crystal & space group & system & method & remark & mean density of states in a window of roughly ±0.4 eV centred on E$_F$ [states/eV per atom] \\
\hline
palladium copper boride Pd$_6$Cu$_2$B & Fm$\bar{3}$m, No. 225 & - & r2SCAN+rVV10 & doubtful & 0.533 \\
Hf$_3$TiC$_2$N$_2$ & P4/mmm, No. 123 & neutral point defect N$_{\mathrm{C}}$ (next to 6 Hf), supercell of 32 atoms & r2SCAN+SOC & - & 0.296 \\
Hf-Nb-Mo compound HfNb$_2$Mo & F$\bar{4}$3m, No. 216 & point defect Zr$_{\mathrm{Hf}}$, substituted fraction x = 1/8 & PBEsol & - & 1.361 \\
Nb-Mo compound Nb$_3$Mo$_2$ & I4/mmm, No. 139 & - & SG4 & - & 0.801 \\